[BEEF-vdW] cubic RhSn in P213: electronic density of states near the Fermi level (within about 0.2 eV) = 0.327 states/eV per atom
[HSE] orthorhombic ordered LaCuAl0.5In0.5Ga2 in Pmm2, (100) plane strained biaxially by +1.5%, remaining dimensions unchanged: electronic density of states near the Fermi level (within about 0.2 eV) = 0.233 states/eV per atom, strain-induced change in total energy = 5.369 meV/atom, mean in-plane normal stress in the tension-positive convention = 2.761 GPa